Computed values

Au(001) on NaCl(001) (rock salt structure) by r²SCAN+rVV10 (remark: this method failed a lab check: a work of adhesion's change between two substrates) → ideal work of separation 0.44 J/m^2, work of adhesion (capped at twice the metal surface energy) 0.44 J/m^2, Young–Dupré contact angle 133 deg